Simulation summary

[r2SCAN+rVV10] BaHgS2 (Pmc21, No. 26): bulk modulus = 42 GPa